- IrKSe<sub>2</sub> (R-3m, No. 166): GGA-PBEsol bulk modulus 62 GPa
- VCu3 (P63/mmc), on the lattice of VPd3: MACE-MPA-0 (machine-learned potential) bulk modulus 51 GPa
- cesium tetrafluoromanganate(II) (I4/mmm, No. 139): GGA-PBEsol bulk modulus 35 GPa
- Ga<sub>4</sub>In<sub>2</sub>PSb<sub>5</sub> (P3m1, No. 156): PET-MAD-S 1.6 (machine-learned potential) bulk modulus 48 GPa
- BiAg<sub>4</sub> (C2/m, No. 12): PET-MAD-S 1.6 (machine-learned potential) bulk modulus 83 GPa
- Mn2AgSnS4 (I-4): MACE-MPA-0 (machine-learned potential) bulk modulus 48 GPa
- In<sub>3</sub>VTi<sub>4</sub> (I4/mmm, No. 139): r²SCAN bulk modulus 118 GPa
- ZnLu<sub>2</sub>Ge<sub>2</sub> (Immm, No. 71): HSE bulk modulus 83 GPa
- Mg4CrSTe4 (I-4): PET-OMat-S (machine-learned potential) (remark: doubtful: it relaxed to a cell whose proportions differ from the given one's by over 8%) bulk modulus 38 GPa
- Ni<sub>2</sub>Pd<sub>3</sub>Ba (P6/mmm, No. 191): r²SCAN bulk modulus 116 GPa
- Hf<sub>5</sub>C<sub>4</sub>Se (R-3m, No. 166): SevenNet-0 (machine-learned potential) bulk modulus 210 GPa
- ScSCl (Pmmn, No. 59): rev-vdW-DF2 bulk modulus 32 GPa
- Al<sub>2</sub>OTe<sub>2</sub> (Imm2, No. 44): HSE bulk modulus 20 GPa
- Ta2FeCu (P4/mmm), on the lattice of Hf2FeCu: r²SCAN bulk modulus 135 GPa
- PbSnZn<sub>2</sub>As<sub>2</sub>Sb<sub>2</sub> (P1, No. 1): PET-OMAD-S (machine-learned potential) bulk modulus 48 GPa
- PdPtFe<sub>4</sub> (F-43m, No. 216): EAM (force field) bulk modulus 216 GPa